Simulation summary

According to harmonic transition-state theory on RPBE//rev-vdW-DF2, Mo(C6H6)(CO)* dissociation into Mo(C6H6)* and CO* on Mo(110) (remark: close to its periodic image, so may depend on the cell's size; an earlier saddle may be higher) has a log10(k_f/s⁻¹) at 200 °C of 7.9, a log10(k_f/s⁻¹) at 300 °C of 8.9 and a log10(k_f/s⁻¹) at 400 °C of 9.6.
At the transition-state theory on r2SCAN+rVV10 level, the reaction O-H* + Mo(cht)(CO)3 → O-Mo(CO)3(cht·H)* (Mo(cht)(CO)3 = tricarbonyl(cycloheptatriene)molybdenum) at a full inhibitor layer of butylphosphonic acid (bound by BuPO3H2 + OH* → PC4H10O3* + H2O; 3.4 per nm²), less one molecule per cell, on amorphous SiO2 with 4.1 OH per 100 Å² of surface (A = 1.45 nm², P = 10 Pa) (remark: not checked against measurements; one patch of a glass that a learned potential made; the product can fall back, so it assumes a further step that takes 1 s; the slab has a lower form; with estimated vibrations) shows a log10 of the net rate per site in s⁻¹ at 150 °C, ignoring competing reactions of -21.1, a log10 of the net rate per site in s⁻¹ at 250 °C, ignoring competing reactions of -19.8 and a log10 of the net rate per site in s⁻¹ at 350 °C, ignoring competing reactions of -18.9.
At the rev-vdW-DF2 level, Ir(cyclo[CH2CHCHCHCHCH])(MeCp) adsorbed on Ir(211) (remark: a pose with a barely broken bond is lower; some starts fell apart, so it may be short-lived) shows a shortest Ir_ads–Ir_surf distance of 2.60 Å, a shortest C–Ir bond length between adsorbate and surface of 2.14 Å, a largest C-C bond length inside the adsorbate of 1.54 Å and a longest Ir-C bond length in the adsorbate of 2.26 Å.
According to DFT (PBEsol), an ordered alloy with Ti substituting for 1 of 16 Ge atoms in Ge [No. 227] (cell formula Ge15Ti, SG F-43m, charge 0) has an average lattice constant a (per host unit cell) of 5.704 Å.
At the PBEsol at r2SCAN's lattice level, B on Mg's site next to Ti on Mg's site in MgO [Fm-3m] (charge +2, C1 but nearly Cs symmetry) shows a mean B–O distance (defect B to 3 O neighbours) of 1.412 Å.
At the a mean-field microkinetic model on rev-vdW-DF2 (worse than guessing on published processes) level, Rh growth on Rh(211) by thermal ALD with the Rh(C2H4)2(acac)–O3–H2 pulsing sequence (doses: 10 Pa for 2 s then 100 Pa for 10 s then 100 Pa for 10 s, with 5 s purges, acac: acetylacetonate) (remark: this model missed its lab check; every site acts as a step edge in the model; the model has no sink for the precursor's carbon, so any that stays limits growth; no sign that the precursor is stable; saturation is unsure, as dense layers rebuild the surface; the precursor may go on decomposing, so the real window may end far lower; the film may be impure) shows an upper edge of the ALD window within the scanned range of 50 to 400 °C of 400 °C.
According to LAK on r2SCAN geometries, an O atom (neighbours Ga at 1.88 Å (which has 4 O), Ga at 1.90 Å (4 O), Ga at 2.01 Å (4 O); 2.87 Å from the defect) at an O vacancy (charge +1; the missing O was bonded to 3 Ga; nearest metals Ga at 1.7 Å, Ga at 1.9 Å, Ga at 2.2 Å, Ga at 3.4 Å and Ga at 3.5 Å) in amorphous In-Ga oxide (In:Ga = 1:5) (remark: a learned potential made the glass; this form is never the stable one in HSE06) has a site-projected s spin magnetisation (PAW sphere) of 0.010 electrons and a p spin population ρ_p inside the atom's PAW sphere of 0.076 electrons.
At the DFT (r2SCAN) level, substitutional N on the O site in amorphous In-Zn-O (In:Zn = 1:2) (remark: a learned potential made the glass; not checked against measurements, and a related check on crystals missed) shows a standard deviation across sites of the reaction energy ΔE for V_O (q = 0) + ½N2 → filled vacancy (q = -1) at E_F = E_CBM of 0.33 eV and a standard deviation across sites of the reaction energy ΔE for V_O (q = +2) + ½N2 → filled vacancy (q = -1) at E_F = E_CBM of 1.02 eV.
At the scalar-relativistic r2SCAN level, an isolated pair of neutral B and Pb atoms (lowest electronic state found, classical scattering by the repulsive part of the potential, B striking Pb at rest, by laboratory energy) (remark: not checked against measurements) shows a nuclear contribution to the stopping cross section at 105 eV of 28.6 eV Å², a nuclear contribution to the stopping cross section at 316 eV of 49.3 eV Å², a nuclear contribution to the stopping cross section at 1052 eV of 79.4 eV Å² and a nuclear contribution to the stopping cross section at 3157 eV of 107 eV Å².
At the B2GP-PLYP-D3(BJ)//ωB97X-D3(BJ) level, the gas-phase dissociative electron attachment e⁻ + HfBr(NMe2)3 → Hf(NMe2)3⁻ + Br (remark: not checked against measurements) shows a thermochemical onset at 0 K of 4.91 eV.
At the DFT (PBEsol) level, Hf0.5Zr0.5O2:Ge (6.25 cat%) in the monoclinic P21/c phase (on a (001) polar-phase template at +1% epitaxial strain, in its own energetically favored orientation, one Hf15Zr15Ge2O64 quasirandom configuration) (remark: not checked against measurements) shows a mean static relative permittivity at constant strain of 19.2, a low-frequency clamped dielectric constant normal to the film, long and twofold axes in-plane of 22.3, an ε_∞ (mean) of 5.10, an ε_min^S (static, smallest principal value) of 16.2, an intermediate principal static dielectric constant (strain-clamped) of 19.1 and a largest eigenvalue of the static dielectric tensor at fixed strain of 22.3.
At the ωB97M-V/C-PCM//B3LYP-D4 level, the aqueous SiF3-OPO(OH)2 + H2O reaction (Si–O cleavage, cluster model of phosphosilicate glass) (in neat water with 3 additional explicit waters, associative route) (remark: this method missed its lab check) shows a ΔG‡(25 °C, largest rise from reactants or any earlier minimum) of 12.3 kJ/mol and a log10 of the Eyring rate constant per bond (s⁻¹) in pure water at 25 °C of 10.6.